Calculated properties

trigonal Bi2AlTe3 (space group P-3m1) by r2SCAN+D4 → shear modulus 12 GPa, Young's modulus 31 GPa
rhombohedral ZnTiO3 (space group R-3c) by r2SCAN+rVV10 → shear modulus 103 GPa, Young's modulus 268 GPa
cubic Al3S4 (space group Fd-3m) by DFT-r2SCAN → shear modulus 27 GPa, Young's modulus 74 GPa
triclinic SrPbLa2Ni2Ru2O12 (space group P1) by DFT-r2SCAN → shear modulus 60 GPa, Young's modulus 160 GPa
Hf4InGaC2 (space group R3m) by DFT-r2SCAN → shear modulus 90 GPa, Young's modulus 223 GPa
tetragonal Fe2GeS4 (space group I-42m) by DFT-r2SCAN → shear modulus 23 GPa, Young's modulus 58 GPa
rhombohedral Li5AgB6C6 (space group R-3m) by DFT-r2SCAN → shear modulus 117 GPa, Young's modulus 282 GPa
PtSe2 (space group R-3m) by r2SCAN+D4 → shear modulus 21 GPa, Young's modulus 54 GPa
VReB2 (space group Amm2) by DFT-r2SCAN → shear modulus 220 GPa, Young's modulus 542 GPa
ternary skutterudite Co2Ge3Te3 by DFT-r2SCAN → shear modulus 69 GPa, Young's modulus 166 GPa
monoclinic Ga2Te5 (space group C2/m) by r2SCAN+rVV10 → shear modulus 14 GPa, Young's modulus 35 GPa
monoclinic Sr3Ge2P2 (space group P21/m) by r2SCAN+rVV10 → shear modulus 18 GPa, Young's modulus 47 GPa
monoclinic YAl3N4 (space group Cm) by r2SCAN+rVV10 → shear modulus 63 GPa, Young's modulus 167 GPa
tetragonal Ba2FeO4 (space group I4/mmm) by DFT-r2SCAN → shear modulus 47 GPa, Young's modulus 123 GPa
ZrSn2O6 (space group Pca21) by DFT-r2SCAN → shear modulus 83 GPa, Young's modulus 217 GPa
MgMoO4 (space group P-1) by DFT-r2SCAN → shear modulus 12 GPa, Young's modulus 29 GPa
Ta2Nb2V7Ge (space group R-3m) by DFT-r2SCAN → shear modulus 65 GPa, Young's modulus 176 GPa
rhombohedral Cs2Pd3SnSe6 (space group R-3m) by r2SCAN+rVV10 → shear modulus 15 GPa, Young's modulus 38 GPa
monoclinic BaPbV2O7 (space group P21/c) by r2SCAN+rVV10 → shear modulus 21 GPa, Young's modulus 54 GPa
orthorhombic LaMg2NbN4 (space group Pmn21) by DFT-r2SCAN → shear modulus 43 GPa, Young's modulus 114 GPa
rhombohedral Ga3AlO6 (space group R3) by DFT-r2SCAN → shear modulus 116 GPa, Young's modulus 299 GPa
hexagonal PrNiZnAl3 (space group P-6m2) by DFT-r2SCAN → shear modulus 65 GPa, Young's modulus 161 GPa
monoclinic CsPbSb (space group C2/m) by DFT-r2SCAN → shear modulus 6 GPa, Young's modulus 15 GPa
monoclinic AgBi2InS5 (space group C2/m) by DFT-r2SCAN → shear modulus 22 GPa, Young's modulus 57 GPa